According to r2SCAN, Mn4Fe10AlB4 (P-42m, no. 111) has a mass per unit volume of 7.13 g/cm3, a formation energy with respect to competing phases of 26 meV atom⁻¹, an E_coh of 4.84 eV/atom and a D(EF) of 0.49 per eV per atom.

According to r2SCAN, Ti4Ni2O (Fd-3m, no. 227) has a mass per unit volume of 6.01 g/cm3, a formation energy with respect to competing phases of -66 meV atom⁻¹, an E_coh of 5.56 eV/atom and a D(EF) of 0.64 per eV per atom.

Experiment gives ScAlO3 (Pnma) a density of 4.28 g/cm³ (perovskite). According to r2SCAN, orthorhombic perovskite scandium aluminate has a mass per unit volume of 4.29 g/cm3, a formation energy with respect to competing phases of 15 meV atom⁻¹ and an E_coh of 6.80 eV/atom.

According to r2SCAN, MgTa4N3 (R-3m) has a mass per unit volume of 13.07 g/cm3, a formation energy with respect to competing phases of 67 meV atom⁻¹, an E_coh of 7.03 eV/atom and a D(EF) of 0.31 per eV per atom.

At the r2SCAN level, VW4B3 (P4/mbm) shows a mass per unit volume of 14.94 g/cm3, a formation energy with respect to competing phases of 16 meV atom⁻¹, an E_coh of 7.34 eV/atom and a D(EF) of 0.42 per eV per atom.

At the r2SCAN level, TiFeSb (F-43m, no. 216) shows a mass per unit volume of 6.94 g/cm3, a formation energy with respect to competing phases of 22 meV atom⁻¹, an E_coh of 4.32 eV/atom and a D(EF) of 0.40 per eV per atom.

In the lab, Pd4P (amorphous) shows a density of 10.22 g/cm³. According to r2SCAN, Pd4P (Cmmm) has a mass per unit volume of 10.09 g/cm3, a formation energy with respect to competing phases of -1 meV atom⁻¹, an E_coh of 4.38 eV/atom and a D(EF) of 0.39 per eV per atom.

At the r2SCAN level, HfTaC (R-3m, no. 166) shows a mass per unit volume of 13.77 g/cm3, an E_coh of 8.00 eV/atom and a D(EF) of 0.393 per eV per atom.